First-principles data

formula  space group  theory  remark  magnetic moment [μ_B/atom]
Ba3Fe3NbSi2O14  P321  r2SCAN+U  the magnetic order is undecided  0.22
rhombohedral HfTa4C3  R-3m  r2SCAN  -  0.00
cubic Dy2CuAg  Fm-3m  PBEsol  4f moments left out  0.00
PdBi2  I4/mmm  rev-vdW-DF2  -  0.00
monoclinic Ta3NbO6F6  Pm  r2SCAN  -  0.00
orthorhombic CuNb2HS4  Pmma  r2SCAN  -  0.00
ScW3C  P4/mmm  r2SCAN  -  0.00
orthorhombic MgHg2Te3  Imm2  r2SCAN  -  0.00